First-principles data

Formula; Case; Method; Remark; C_Q (e²qQ/h) of ¹¹⁵In [MHz]; Electric-field-gradient (EFG) asymmetry η
amorphous In-Ga-Zn oxide (In:Ga:Zn = 3:1:1); "In atom (bonded to 5 O; to 6 O without the defect; 3.64 Å from the defect) at an O vacancy holding one H (charge +1; as H on metal; the missing O was bonded to 2 In and 2 Zn; nearest metals Zn at 1.5 Å, In at 2.2 Å, In at 2.3 Å, Zn at 2.3 Å and Zn at 3.4 Å)"; r2SCAN; "such values missed their lab check, which had only other elements; a learned potential made the glass"; 224; 0.53